La6Ga2Bi (Immm, orthorhombic) / r2SCAN / electrons per atom (filled shells, La 5d): 2.1 / band centre from the Fermi level (filled shells, La 5d): -1.19 eV / electrons per atom (filled shells, La 4f): 0.1 / band centre from the Fermi level (filled shells, La 4f): -0.86 eV / electrons per atom (filled shells, Ga 4s): 1.1 / band centre from the Fermi level (filled shells, Ga 4s): -5.77 eV